Simulation summary

Mn3 O8 Te1 (#12), neutral point defect V_O (site 2 of 3), 36-atom supercell, elemental reference states by DFT (r2SCAN) (remark: not the ground state) => formation energy 3.0 eV
Zr5BN4 (I4/m), neutral Zr vacancy (next to 1 B and 5 N), 30-atom cell, from the pure elements by DFT (PBEsol) => formation energy 4.9 eV